Computed values

Crystal, Space group, Theory, Result, experiment
Sr2SbI, I41/amd, r²SCAN+rVV10, E_f -1.6 eV per atom, -
Ag2VF6, No. 2, r²SCAN+U, mass per unit volume 5.10 g/cc; formation energy ΔE_cp relative to the most competing phases -30 meV/atom, -
NaLuF4, No. 123, r2SCAN meta-GGA, total magnetic moment per atom 0.0 Bohr magnetons per atom, -
defect chalcopyrite CdIn2Te4, I-4, HSE06 hybrid DFT, calculated band-gap energy 1.7 eV, band gap 1.15 eV (indirect)
NaTl2InF6, Fm-3m, HSE06 hybrid DFT, calculated band-gap energy 5.4 eV, -
FeCoP3Se, P-1, r2SCAN meta-GGA, mass per unit volume 5.77 g/cc; formation energy ΔE_cp relative to the most competing phases 50 meV/atom; cohesive energy 4.11 eV per atom, -
MnV2O5, No. 9, r²SCAN+U, total magnetic moment per atom 0.0 Bohr magnetons per atom, -
InTe2O5F, C2221, r2SCAN meta-GGA, E_f -1.5 eV per atom, -
FeVO3, No. 148, r²SCAN+rVV10, mass per unit volume 5.20 g/cc; formation energy ΔE_cp relative to the most competing phases -4 meV/atom; cohesive energy 5.92 eV per atom; total density of states (TDOS) at E_F 0.22 per eV per atom, -
Ni2TeI, No. 99, r2SCAN meta-GGA, volume 24 A^3/atom, -
ZnCo(SeO3)2, No. 5, r2SCAN meta-GGA, volume 16 A^3/atom, -
KMoF4, No. 12, r2SCAN meta-GGA, total magnetic moment per atom 0.0 Bohr magnetons per atom, -